RPBE//rev-vdW-DF2 run on cyclo-C(CH3)CH2CH2CH2CH adsorbed on the Al/Sc-terminated Al3Sc(111) surface (remark: the same calculation in rev-vdW-DF2 missed its lab check) finished: E_ads (negative if bound) = 0.19 eV, formation energy (reference species: CH4(g), H2(g)) = 6.16 eV
RPBE//rev-vdW-DF2 run on AlH3 on Al-terminated θ-CuAl2(001) (remark: the same calculation in rev-vdW-DF2 missed its lab check on binding energies) finished: harmonic free energy of adsorption at 10 Pa and 200 °C = -0.31 eV, harmonic free energy of adsorption at 10 Pa and 300 °C = -0.05 eV, harmonic free energy of adsorption at 10 Pa and 400 °C = 0.21 eV
ωB97M-V//ωB97X-D3(BJ) run on the gas-phase dissociative electron attachment e⁻ + allyl → CH2=C=CH2 + H⁻, parent molecule: allyl radical (remark: not checked against measurements) finished: E_th (thermochemical, 0 K) = 1.61 eV
DD-PBE0 on HSE06 geometries run on monoclinic HfO2 [P21/c], Fe on Hf's site, charge 0, spin 2, about C1 symmetry (remark: the ground state is unsure) finished: N↑ − N↓ summed over all Fe atoms = 3.72 electrons, N↑ − N↓ summed over all Hf atoms = 0.03 electrons, N↑ − N↓ summed over all O atoms = 0.25 electrons
r2SCAN on r2SCAN+rVV10 geometries run on phosphosilicate glass with one P to eight Si (modelled as Si32P4O74), one Ne atom, at one cell's lowest site, centred 2.95 Å from the nearest atom of the undisturbed glass, closest contact Ne to O 2.96 Å (remark: not checked against measurements; the glass is a bond-switching model) finished: incorporation energy relative to the isolated gas species (negative if bound) = -0.06 eV
B2GP-PLYP-D3(BJ)//ωB97X-D3(BJ) run on gaseous GaEt2Cl, name: chlorodiethylgallium finished: ionization energy without geometry relaxation = 9.38 eV
ωB97M-V//ωB97X-D3(BJ) run on gaseous Ga(NH2)3, name: triamidogallium finished: N(2p) character of the hole left by vertical ionisation = 98 %, root-mean-square (RMS) radius of the orbital from which the electron is removed in vertical ionization = 1.9 Å
rev-vdW-DF2 run on AlH2(acac) adsorbed on Mo(110), acac: acetylacetonate (remark: this method missed its lab check on binding energies; some starts fell apart, so it may be short-lived) finished: harmonic free energy of adsorption at 10 Pa and 200 °C = -2.06 eV, harmonic free energy of adsorption at 10 Pa and 300 °C = -1.74 eV, harmonic free energy of adsorption at 10 Pa and 400 °C = -1.43 eV
r2SCAN ΔSCF run on diamond cubic Si [Fd-3m], C on Si's site next to a vacancy of Si, charge -2, atom: Si with 4 Si at 2.34 to 2.92 Å, 2.1 Å from the defect (remark: such values missed their lab check; the ground state's spin is unsure; one k-point can split like atoms by about 0.3 eV; the frozen core may make Si's shifts 10 to 20% too large) finished: Si 2p binding energy shift with respect to the pristine bulk = -1.10 eV, initial-state contribution to the Si 2p core-level shift relative to the perfect crystal = -0.78 eV, ΔE_B(Si 2p) due to final-state effects (vs. the pristine host) = -0.32 eV
LAK run on LaMg4Cu [P-62m, #189], r2SCAN-relaxed structure finished: (ρ₀λ)_a, constant mean free path = 35.3 ×10⁻¹⁶ Ω m², c-axis ρ₀λ figure of merit in the constant-mean-free-path approximation = 9.76 ×10⁻¹⁶ Ω m², resistivity-mean free path product ρλ in the constant-λ approximation (from the orientationally averaged conductivity) = 18.9 ×10⁻¹⁶ Ω m²
r2SCAN-D4//ωB97X-D3(BJ) run on gas-phase dissociative electron attachment e⁻ + GeMe3(acac) → GeMe3 + acac⁻, acac: acetylacetonato (remark: not checked against measurements) finished: E_th (thermochemical, 0 K) = 0.46 eV
LAK on r2SCAN geometries run on amorphous indium-zinc oxide (1:2 In:Zn), O atom (bonded to 2 In and 1 Zn; to 3 In and 1 Zn without the defect; 2.98 Å from the defect) at an O vacancy (charge 0; the missing O was bonded to 3 In and 1 Zn; nearest metals In at 1.2 Å, Zn at 2.1 Å, In at 2.3 Å, In at 3.1 Å and In at 3.2 Å) (remark: such values missed their lab check; a learned potential made the glass; the structure isn't a minimum in HSE06) finished: ¹⁷O QCC (C_Q) = 5.15 MHz
PBEsol ΔSCF on r2SCAN+rVV10 geometries run on bare a-InGaZnO4 surface, C atom (bonded to 2 H and 2 C) of intact adsorbed (3-dimethylaminopropyl)dimethylindium, adsorbed at a surface density of 0.86 × 10¹⁴ per cm² (remark: not checked against measurements; one small patch, and a learned potential made the glass; partly dissociated, with a bond stretched by over 18%; at best metastable, as a reacted form is lower) finished: core-level C 1s binding-energy shift (relative to C bonded to 2 H and 2 C in gaseous InMe2(dmp)) = 0.36 eV
rev-vdW-DF2 run on COH adsorbed on Co(0001) (remark: this method missed its lab check) finished: energy of formation from CH4(g), H2O(g) and H2(g) = 1.30 eV
DFT-PBEsol run on nickel monoaluminide [Pm-3m, #221], ledge along [1-10] on the (110)-oriented surface, unreconstructed single-layer step, vicinal (2 2 -1) surface, terrace width 5.7 Å, most stable edge termination in PBEsol at mid-range chemical potentials, lowest-coordinated atom 7-fold Al, excess of 0.5 Al atoms per period relative to bulk plus terraces finished: reduction in step energy per period due to relaxation = 20 meV, excess broken bonds over the flat terrace per repeat unit of the step edge (bond length ≤ 2.98 Å) = 4, unit cell length along the step edge = 4.05 Å, ledge height = 2.02 Å
transition-state theory on r2SCAN+rVV10 run on amorphous Al2O3 surface with an OH density of 7.2 nm⁻², MoO2Cl2 adsorbed on a full inhibitor layer of butylphosphonic acid (bound by BuPO3H2 + OH* → PC4H10O3* + H2O; 5.4 per nm²), less one molecule per cell,, in-plane cell area 1.11 nm² (remark: not checked against measurements; one patch of a glass that a learned potential made; the reference layer relaxed to a lower form; the slab has a lower form; with estimated vibrations) finished: k_B T² d ln k_des/dT for molecular desorption at 400 °C = 1.12 eV, log10 A (s⁻¹), molecular desorption, 400 °C = 18.4, log10 of the molecular desorption rate constant in s⁻¹ at 250 °C = 7.6, log10 of the molecular desorption rate constant in s⁻¹ at 400 °C = 10.0, log10 of the molecular desorption rate constant in s⁻¹ at 550 °C = 11.5